First-principles data

Formula	Case	Method	Remark	Result
OH-terminated MgO(111) with a bridging OH density of 13.1 nm⁻²	surface O atom (bonded to 2 H and 3 Mg; donating an H bond to Cl, donating an H bond to O; 0.2 Å above the adsorbate-free surface's top heavy atom) beside intact adsorbed TiCl4, θ = 1.09 nm⁻²	r²SCAN+rVV10	a bond of the surface opens	shortest bond length O-H 0.99 Å; longest bond length O-H 1.01 Å; shortest bond length O-Mg 2.14 Å; longest bond length O-Mg 2.35 Å; hydrogen-bond length from H to its acceptor (donated to Cl) 1.92 Å; hydrogen-bond length from H to its acceptor (donated to O) 1.88 Å
bare (0001) face of ruthenium	HfCl4 adsorbed on a full inhibitor layer of iodoethane (bound by EtI → C2H4* + I* + ½ H2; 2.5 per nm²), less one molecule per cell,, surface cell area 1.57 nm², p = 10 Pa	transition-state theory on r²SCAN+rVV10	not checked against measurements; with estimated vibrations	log10 of the equilibrium fractional coverage by the intact molecule, ignoring reactions (250 °C) 0.0
Y_Al substitutional defect at the 180° DW on (10-10) in wz-AlN	+2% in-plane (0001) biaxial strain, zigzag inversion domain wall IDB*, charge 0, wall coverage of one defect per 93 Å², sideways motion with the wall held flat	LDA on r²SCAN+rVV10 geometries	not checked against measurements	barrier for the wall to step through the defect (easier direction) 2.372 eV; barrier for the wall to step through the defect (harder direction) 2.578 eV; highest overall climb for the wall to pass the defect (easier direction) 2.532 eV; highest overall climb for the wall to pass the defect (harder direction) 2.578 eV; barrier for the same area of wall without the defect 2.367 eV
t-HfO2:Ca (P42/nmc) with 6.25% Ca on the cation sublattice and 3.12% charge-compensating V_O on the O sublattice	εxx = εyy = -2% referred to the polar phase's (111) plane, this phase's own lowest-energy orientation, one SQS realization, Hf30Ca2O62	DFT-PBEsol	not checked against measurements; the tetragonal cell is distorted, and is tetragonal only on average	shortest edge of the pseudocubic cell 5.064 Å; middle edge of the pseudocubic cell 5.094 Å; longest edge of the pseudocubic cell 5.117 Å
amorphous indium zinc oxide with an atomic In:Zn ratio of 1:5	O atom (bonded to 4 Zn; 3.11 Å from the defect) at an O vacancy holding one H (charge -1; as H on metal; the missing O was bonded to 1 In and 3 Zn; nearest metals Zn at 1.8 Å, Zn at 2.2 Å, In at 2.3 Å, Zn at 2.5 Å and Zn at 3.1 Å)	HSE06 on r²SCAN geometries	such values missed their lab check; a learned potential made the glass; it may ionize in a larger cell; metals trap two of the electrons, and in HSE06 such forms are almost never as stable as charge +1	quadrupole coupling C_Q of ¹⁷O 1.46 MHz
dried amorphous SiO2, with strained, exposed Si and 1.4 free OH per nm²	reaction BuSH → SBu* + H* (by S-H scission, opening one of the surface's Si-O bonds; BuSH = butanethiol), 1.45 nm² cell	ωB97M-V//r²SCAN+rVV10 with a CCSD(T) cluster correction	r2SCAN+rVV10 missed its lab check on barriers; one patch of a glass that a learned potential made; the slab has a lower form	transition-state energy (relative to the separated reactants) -0.49 eV
gas-phase reaction Ge(NMe2)4 + HF → GeF(NMe2)3 + HNMe2	-	PBE0-D3(BJ)	not checked against measurements	reaction enthalpy at 298 K -58.0 kJ/mol; reaction entropy at 298 K and 1 bar 51 J/(mol K)
gas-phase reaction Ti(NMe2)3(NEt2) → TiH(NMe2)3 + EtN=CHMe	-	ωB97M-V//PBE0-D3(BJ)	not checked against measurements	reaction enthalpy at 298 K 162.9 kJ/mol; Gibbs energy of reaction at 298 K and 1 bar 110 kJ/mol; Gibbs energy of reaction at 500 K and 1 bar 71 kJ/mol; Gibbs energy of reaction at 700 K and 1 bar 31 kJ/mol
gas-phase reaction TiCl3(OMe) → TiCl3 + OMe	-	PBE0-D3(BJ)	not checked against measurements	bond dissociation enthalpy at 298 K 373.1 kJ/mol; reaction entropy at 298 K and 1 bar 164 J/(mol K)
Ru(EtCp)2 adsorbed on bare InP(110)	undissociated, 0.68 molecules/nm²	r²SCAN+rVV10	this method missed its lab check	adsorption energy (negative if bound) -1.02 eV
HfO2:Zr in the polar orthorhombic phase at 50% cation substitution, the dopants filling adjacent (010) cation planes in turn	stress-free Hf16Zr16O64 cell, monodomain, 1 = long axis, 3 = polarization direction with fluorite as the nonpolar reference	DFT-r2SCAN	not checked against measurements	piezoelectric constant e33 -1.38 C/m²; piezoelectric constant e31 -1.88 C/m²; piezoelectric constant e32 -1.66 C/m²; piezoelectric constant e15 -0.29 C/m²; piezoelectric constant e24 0.68 C/m²
Mg_Ga substitutional defect at the 180° DW on (21-30) in wz-GaN	IDB* inversion domain boundary, kinks every 2½ unit cells, wall step by motion of these kinks, defect charge -1, 1 defect per 87 Å² of wall	r²SCAN on r²SCAN+rVV10 geometries	not checked against measurements; uncorrected for its images' field, which can attract the wall	barrier for the wall to step through the defect (easier direction) 1.056 eV; barrier for the wall to step through the defect (harder direction) 1.060 eV; highest overall climb for the wall to pass the defect (easier direction) 1.226 eV; highest overall climb for the wall to pass the defect (harder direction) 1.280 eV